Calculated properties

Zn solute at the Σ13 (510)/[001] symmetrical tilt grain boundary of fcc Cu, substituting on the most compressed Cu site, one solute atom per 0.98 nm² by r2SCAN meta-GGA (remark: this method missed its lab check) → segregation energy relative to a substitutional site in bulk Cu (negative = favorable segregation) 0.06 eV